First-principles data

| crystal | system | functional | remark | result |
|---|---|---|---|---|
| Ca/Si co-substituted wurtzite Al0.67Sc0.33N with cation-site fractions of 8.33% Ca and 8.33% Si | stress-free, one quasi-random Al24Sc16Si4Ca4N48 cell | r2SCAN+rVV10 | - | effective coordination number of Ca 4.0; average bond length of Ca 2.257 Å; effective coordination number of N 3.5; average bond length of N 1.937 Å |
| amorphous In2O3 | In atom (bonded to 6 O at 2.09 to 2.54 Å), defect-free, quenched sample 2 | DFT-r2SCAN | such values missed their lab check, which had only other elements; a learned potential made the glass | ¹¹⁵In C_Q 188 MHz; EFG tensor asymmetry 0.47 |